Computed values

Crystal  Space group  Theory  Result
CaHf2N3  P63/mmc  r2SCAN meta-GGA  resistivity times mean free path along worst axis 33.2 ×10⁻¹⁶ Ω m²
Pd8Se2S  C2/m  r2SCAN meta-GGA  energy of formation -0.14 eV/atom
Ti2CoRhBi2  Pm  r2SCAN meta-GGA  energy above hull 10 meV/atom; cohesive energy 4.44 eV/atom; density 9.82 g/cm³; formation energy with spin-orbit coupling -0.379 eV/atom
Cu2MgSe2  R-3m  r2SCAN meta-GGA  gap slope with pressure 61.0 meV/GPa; calculated gap slope with log volume -4.57 eV; calculated least direct gap slope with log volume -4.25 eV; hydrostatic bulk modulus 74.9 GPa
Cu4TeSe3  Pmn21  r2SCAN meta-GGA  volume 21.2 Å³/atom
DyHg3  P63/mmc  r2SCAN meta-GGA  electrons per atom (filled shells, Dy 5d) 2.8; band centre from the Fermi level (filled shells, Dy 5d) -2.46 eV; electrons per atom (filled shells, Hg 5d) 9.9; band centre from the Fermi level (filled shells, Hg 5d) -7.74 eV
La3Mg7Ag2  R-3m  r2SCAN meta-GGA  field gradient Vzz (Ag) -3.70 ×10²¹ V/m²; field gradient's asymmetry (Ag) 0.00
Zr3Ir  Cmcm  r2SCAN meta-GGA  mean Bader basin volume (Zr) 19.0 Å³; mean Bader basin volume (Ir) 27.6 Å³
NaPuWO4(SO4)  I-4  r2SCAN meta-GGA  site moments (Pu) 4.45 μB
Y4Co4In  C2/m  r2SCAN meta-GGA  shear modulus 30.4 GPa; Young's modulus 80.3 GPa; Poisson ratio 0.32; density 6.37 g/cm³; hydrostatic bulk modulus 73.6 GPa; universal anisotropy index 0.53
LaMnRuGe2  I-4m2  r2SCAN meta-GGA  resistivity times mean free path along worst axis 27.5 ×10⁻¹⁶ Ω m²; spin polarisation of current 39 %
Cs2RbAl3F12  R-3m  HSE06 hybrid DFT  calculated band gap 9.29 eV
CrGa3  P42/mnm  r2SCAN meta-GGA  mean Bader charge (Cr) 0.14 e; mean Bader charge (Ga) -0.05 e
La4Bi2N  I4/mmm  r2SCAN+rVV10  electrons per atom (filled shells, Bi 6p) 3.7; band centre from the Fermi level (filled shells, Bi 6p) -2.61 eV; electrons per atom (filled shells, N 2p) 3.9; band centre from the Fermi level (filled shells, N 2p) -3.19 eV
Rb2U3PuO12  R-3m  r2SCAN+U  energy of formation -3.07 eV/atom
MgGe2Se3  Immm  r2SCAN meta-GGA  gap slope with pressure -41.0 meV/GPa; calculated gap slope with log volume 2.60 eV; calculated least direct gap slope with log volume 2.67 eV; hydrostatic bulk modulus 63.5 GPa